DFT results

CuGd₂O₁₄S₂Te₂ in P-1 / r2SCAN+U / mean linear thermal expansion at 300 K in the full quasi-harmonic approximation by r2SCAN+U: 15.0 10⁻⁶/K / share of the positive part of the expansion at 300 K that modes with a negative Grüneisen parameter cancel, by r2SCAN+U: 0.00 %